First-principles data

PBEsol gives AlBAs2 [Cm, monoclinic] a mean first-shell distance at the As site of 2.121 Å. PBE gives Na2H2AsCl [Pm, monoclinic] a mean first-shell distance at the As site of 1.561 Å. rev-vdW-DF2 gives MnAsTe3 [C2/m] a mean first-shell distance at the As site of 2.544 Å. PBEsol predicts that TaAsO [C2/m] has a mean first-shell distance at the As site of 2.623 Å.